{"compound": "beta-GaAgO2", "method": "r²SCAN", "remark": "By 300 K the gap moves by over half of itself, which is too much for a theory of second order", "Frohlich mass (hole) [m_e]": 7.6, "Frohlich mass (electron) [m_e]": 0.24}
{"compound": "Lu2O3", "space_group": "R-3c", "system": "holes", "method": "r²SCAN with spin–orbit coupling", "Seebeck coefficient at 900 K (doping 1e+18 per cm³) [μV/K]": 850, "Seebeck coefficient at 900 K (doping 1e+19 per cm³) [μV/K]": 652, "Seebeck coefficient at 900 K (doping 1e+20 per cm³) [μV/K]": 454, "Seebeck coefficient at 900 K (doping 1e+21 per cm³) [μV/K]": 260}